1. MnFe3Ni4 (space group I4/mmm), +1.5% uniaxial strain along [001]: MEAM (force field) strain energy 1.461 meV atom⁻¹, uniaxial stress (tension positive) 2.707 GPa
2. Fe3AlO6 (space group R3, #146), uniaxial strain ∥ [0001]: -1.6%: rigid-ion Morse (force field) strain energy 2.113 meV atom⁻¹, uniaxial stress (tension positive) -4.588 GPa